{"formula": "Mg2VSe4F", "sg": "C2/m", "xc": "r2SCAN+rVV10", "formation energy per atom [eV atom⁻¹]": -1.5}
{"formula": "AgCuSF6", "sg": "P1", "xc": "r2SCAN+rVV10", "cell volume per atom [A^3/atom]": 14}
{"formula": "monoclinic MoSn2O4", "sg": "P21/c", "xc": "HSE06+D3", "cell volume per atom [A^3/atom]": 15}
{"formula": "orthorhombic SnIn2Ti", "sg": "Pbam", "xc": "DFT (r2SCAN)", "theoretical bandgap energy [eV]": 0.0}
{"formula": "perovskite NiKF3", "xc": "hybrid DFT (HSE06)", "max. atomic moment [μ_B]": 1.75, "saturation magnetisation μ_0M_s [T]": 0.00, "E(lowest non-FM order) − E(FM) [meV per magnetic atom]": -67, "measured": "ordered moment 2.2 μB (cubic, for Ni, 4.2 K)"}
{"formula": "monoclinic HfBa3Se5", "sg": "C2/c", "xc": "DFT (r2SCAN)", "cell volume per atom [A^3/atom]": 32}
{"formula": "monoclinic NbSn2Te6", "sg": "Pm", "xc": "r2SCAN+rVV10", "formation energy per atom [eV atom⁻¹]": -0.3}
{"formula": "rhombohedral AlGa2InO6", "sg": "R3", "xc": "DFT (r2SCAN)", "cell volume per atom [A^3/atom]": 10}
{"formula": "Rh2ZrS5", "sg": "P-1", "xc": "r2SCAN+rVV10", "mass per unit volume [g/cm^3]": 4.94, "ΔE vs. competing phases [meV atom⁻¹]": 202, "E_coh per atom [eV atom⁻¹]": 5.00}
{"formula": "orthorhombic Fe2SrSiO5", "sg": "P212121", "xc": "r2SCAN+U", "theoretical smallest direct gap [eV]": 1.90}
{"formula": "Li10Rh2H7", "sg": "P3m1", "xc": "DFT (r2SCAN)", "remark": "the magnetic order is undecided", "net magnetization [μB/atom]": 0.0}
{"formula": "Zn4BeO5", "sg": "P21", "xc": "DFT (r2SCAN)", "formation energy per atom [eV atom⁻¹]": -1.9}
{"formula": "zinc-blende MgSe", "sg": "F-43m", "xc": "r2SCAN+rVV10", "formation energy per atom [eV atom⁻¹]": -1.4, "measured": "MgSe (phase not stated): formation enthalpy -272.9 kJ/mol, or -1.414 eV/atom"}
{"formula": "monoclinic NiB3", "sg": "C2/m", "xc": "DFT (r2SCAN)", "mass per unit volume [g/cm^3]": 4.96, "ΔE vs. competing phases [meV atom⁻¹]": 378, "E_coh per atom [eV atom⁻¹]": 5.55, "N(EF) [per eV per atom]": 0.29}
{"formula": "orthorhombic Sn2Tl4Na2Cs3", "sg": "Immm", "xc": "DFT (r2SCAN)", "net magnetization [μB/atom]": 0.0}
{"formula": "monoclinic MgYLaO4", "sg": "P21/c", "xc": "DFT (r2SCAN)", "cell volume per atom [A^3/atom]": 14}
{"formula": "monoclinic Sc2S5", "sg": "C2", "xc": "r2SCAN+rVV10", "cell volume per atom [A^3/atom]": 23}
{"formula": "orthorhombic SnRuSi2As5", "sg": "Cmce", "xc": "r2SCAN+rVV10", "mass per unit volume [g/cm^3]": 5.88, "ΔE vs. competing phases [meV atom⁻¹]": 83, "E_coh per atom [eV atom⁻¹]": 4.05, "N(EF) [per eV per atom]": 0.22}
{"formula": "orthorhombic CaB2O4", "sg": "Pbcn", "xc": "DD-r2SCANH", "minimum direct energy gap less the fundamental gap with the dielectric-dependent hybrid DD-r²SCANH [eV]": 0.11}
{"formula": "cubic Cm2AgAl", "sg": "Fm-3m", "xc": "DFT (r2SCAN)", "cell volume per atom [A^3/atom]": 25}
{"formula": "tetragonal BiVZr2", "sg": "I4/mcm", "xc": "DFT (r2SCAN)", "max. atomic moment [μ_B]": 2.37, "saturation magnetisation μ_0M_s [T]": 0.00, "absolute value of the spin polarization at EF [%]": 0.00, "E(lowest non-FM order) − E(FM) [meV per magnetic atom]": -232}
{"formula": "monoclinic NiMnTi2Si2(10-1) slab", "sg": "P21/m", "xc": "r2SCAN+rVV10", "work function φ [eV]": 4.1}
{"formula": "CuCd2AuS4", "sg": "Cmmm", "xc": "r2SCANh", "theoretical bandgap energy [eV]": 0.3}
{"formula": "tetragonal Co2Ti9LiC9", "sg": "P4/mmm", "xc": "DFT (r2SCAN)", "remark": "the magnetic order is undecided", "net magnetization [μB/atom]": 0.0}